DFT results

Ba2Sr6Ni intermetallic (Fm-3m, no. 225) by r2SCAN meta-GGA -> maximum on-site magnetic moment 0.03 μB, magnetization 0.01 T, Fermi-level spin polarization magnitude 5 %